Simulation summary

An O atom (bonded to 3 Ga; 2.54 Å from the defect) at an O vacancy (charge +2; the missing O was bonded to 2 Ga and 1 Zn; nearest metals Ga at 1.9 Å, Ga at 2.0 Å, Zn at 2.7 Å, Zn at 2.8 Å and Zn at 3.2 Å) in a-InGaZnO4 (cooling rate 3 K/ps) was studied in r2SCAN (remark: such values missed their lab check; a learned potential made the glass), where its quadrupole coupling C_Q of ¹⁷O equals 5.13 MHz and its field-gradient asymmetry η equals 0.46.

Within ωB97M-V//r2SCAN+rVV10, HNEt2 adsorbed on α-cristobalite SiO2(101) with 4.9 single silanols per nm² (coverage 0.61 per nm², reacted: C4H12N (with H from the surface, unbound)) (remark: the same calculation in r2SCAN+rVV10 missed its lab check; other products may be lower) is found to have a reactive adsorption energy from the gas (negative if exothermic) of -0.99 eV.